| Crystal | Case | Method | Remark | ΔE_vac (P+ surface minus P− surface) [eV] |
|---|---|---|---|---|
| unsupported (011) nanosheet comprising 8 cationic layers of orthorhombic Pca21-Hf0.5Zr0.5O2 | polarized along c, alternating planes of hafnium and zirconium, 3 oxygen per 37 Å² of each face exchanged for 2 fluorine apiece | LDA on r2SCAN+rVV10 geometries | not checked against measurements | -0.32 |